DFT results

crystal, method, lowest optical phonon at the zone centre (negative if imaginary) [cm⁻¹]
1T-platinum ditelluride, rev-vdW-DF2, 104.6